r2SCAN+rVV10 run on tetratantalum hafnium pentacarbide (HfTa4C5) (C2/m), neutral C vacancy defect (next to 6 Ta), 30-atom supercell finished: density of states within about 0.4 eV of the Fermi energy = 0.277 states/eV per atom